## Ga2AlAsTe3 (Cm), (010) surface, 8.2 Å film
DFT-PBEsol results
ionization energy: 5.22 eV

## Au2BrI, 2D sheet
vdW-DF-cx results
remark: doubtful
ionization energy: 4.68 eV

## MoS2Te2W, v(S)^{0} (next to 2 Mo and 1 W) in a sheet, 36-atom supercell
hybrid DFT (HSE06) results
remark: doubtful
ionization energy: 4.41 eV

## cubic cadmium polonide(110) (F-43m), slab thickness = 9.5 Å
DFT (LDA) results
ionization energy: 5.12 eV

## orthorhombic Cd2S2TeZn(010) (Imm2), slab thickness = 8.4 Å
DFT-PBEsol results
ionization energy: 5.11 eV

## tetragonal CGe3Si2(100) (I-4m2), 7.4 Å thick hydrogen-passivated film
DFT (r2SCAN) results
ionization energy: 4.14 eV

## monoclinic MoSSe3W (P2_1/m), 2D sheet, 1 monolayer
DFT (LDA) results
remark: doubtful
ionization energy: 5.77 eV

## orthorhombic CuLuO3(100) (Pnma), slab thickness = 9.1 Å
DFT (r2SCAN) results
ionization energy: 6.20 eV

## TiGeO4, (100) film, about 9 Å thick (on the ordered crystal's own axes)
HSE12s+SOC results
ionization energy: 8.35 eV

## ReSeTe, neutral Se vacancy (site 1 of 2) in a sheet, 36-atom cell
HSE12s+SOC results
ionization energy: 4.96 eV

## monoclinic SScSe(110) (C2/m), slab thickness = 14.5 Å
DFT (LDA) results
ionization energy: 4.27 eV

## orthorhombic S2Se2SnZr (Pmn2_1), 2D sheet, N = 2 layers
DFT (LDA) results
ionization energy: 6.42 eV

## trigonal barium titanium selenide(11-20) (P3m1), slab thickness = 9.0 Å
MS2 results
ionization energy: 4.02 eV

## rhombohedral Ca2LuO6Sb(11-20) (R-3), slab thickness = 11.4 Å
r2SCAN+D4 results
ionization energy: 5.93 eV

## hexagonal AsFrSn(10-10) (P6_3mc), slab thickness = 3.7 Å
DFT (r2SCAN) results
ionization energy: 3.54 eV

## InAl4N5 (I-4), (100) surface, 3.5 Å film
r2SCAN+SOC results
ionization energy: 5.87 eV

## trigonal BaFeO6Os(11-20) (P312), slab thickness = 7.6 Å
HSE12 results
remark: doubtful: this k-mesh is coarse for a metal
ionization energy: 6.29 eV

## AgTlS (Pnma), (010) surface, 8.7 Å film
hybrid DFT (HSE06) results
ionization energy: 5.48 eV

## In3Ga2PSb4 (Imm2), (100) surface, 6.6 Å film
DFT (r2SCAN) results
ionization energy: 4.73 eV

## K5AuCl4 (C2/m), (110) surface, 12.6 Å film
DFT (r2SCAN) results
ionization energy: 5.24 eV

## CdGePAs (Cc), (010) surface, 12.4 Å film
DFT (LDA) results
ionization energy: 5.37 eV

## monoclinic I2N2S (P2_1/c), 2D sheet, N = 2 layers
rev-vdW-DF2 results
ionization energy: 5.62 eV

## tetragonal SFRO(100) (I4/m), slab thickness = 5.5 Å
DFT (r2SCAN) results
ionization energy: 3.95 eV

## LaFI2 (P63/mmc), sheet, 4 layers
BLYP+D3(BJ) results
ionization energy: 6.06 eV